BeCuGaSe3 in Cc, +0.5% biaxial strain in the (001) plane; DFT-HSE06; first-shell Be bond distance (max.): 2.292 angstrom; lattice strain Δd/d0 of the (001) planes: -0.378 %
BeLi₂SiTe₄ in P1, triclinic, +3% biaxial strain in the (001) plane; DFT-PBEsol; first-shell Be bond distance (max.): 2.452 angstrom; lattice strain Δd/d0 of the (001) planes: -2.487 %
BeHg₃SeTe₃ in Amm2, orthorhombic; DFT-r2SCAN; first-shell Be bond distance (max.): 2.574 angstrom
As₂Be in C2/c, monoclinic, at 8 GPa; DFT-HSE06; first-shell Be bond distance (max.): 2.190 angstrom; volume change: -8.180 %